DFT results

* Mg segregated at the Σ9 (114)[1$\bar{1}$0] symmetric tilt grain boundary in fcc Cu, one solute atom per 1.08 nm²: RPBE (remark: the same calculation in r2SCAN missed its lab check) segregation energy from a substitutional site in bulk Cu (negative if bound) (most stable site) -0.43 eV